DFT results

When orthorhombic Gd₃Cu₃Ga₈ (Immm) is calculated with PBE+U, the largest single-site spin moment (m_max) is 6.960 μ_B.

When Rb2LiCrI6 (P-3m1) (-0.75% biaxial strain in the (0001) plane) is calculated with DFT-r2SCAN, the largest single-site spin moment (m_max) is 2.913 μ_B.

When trigonal TiMn₂Se₆ (P3̄m1) (pressurized to 4 GPa) is calculated with DFT-HSE06, the largest single-site spin moment (m_max) is 3.646 μ_B.

We ran WC on V6NiSi (Pm-3) (remark: doubtful: the smearing may have much effect on the result) and found that its largest single-site spin moment (m_max) is 0.000 μ_B.